First-principles data

r²SCAN run on KHSO4 (space group P212121) finished: formation enthalpy = -1.65 eV per atom; vs measured: KHSO4 (α, orthorhombic, Pbca): formation enthalpy -1161 kJ/mol, or -1.719 eV/atom
GGA-PBE run on FeSnSe2 (space group P4/nmm) finished: magnetic moment = 0.00 μ_B/atom